First-principles data

compound, case, method, remark, core-level C 1s binding-energy shift (relative to C bonded to 3 H and Si in gaseous SiMe2(NMe2)2) [eV], initial-state part of the C 1s shift (relative to C bonded to 3 H and Si in gaseous SiMe2(NMe2)2) [eV], final-state (screening) part of the C 1s shift (relative to C bonded to 3 H and Si in gaseous SiMe2(NMe2)2) [eV]
α-cristobalite SiO2(101) with 4.9 single silanols per nm², "C atom (in C3H7O2Si; bonded to 3 H and Si; one of 2 alike) of the adsorbed product of the step O-SiMe2(NMe2)* + HCOOH → O-SiMe2(O2CH)* + HNMe2 (earlier: SiMe2(NMe2)2 binds at O-H and loses NMe2 as HNMe2), coverage 0.61 per nm²", r2SCAN ΔSCF on r2SCAN+rVV10 geometries, not checked against measurements; the product may have lower forms, 0.50, 0.92, -0.42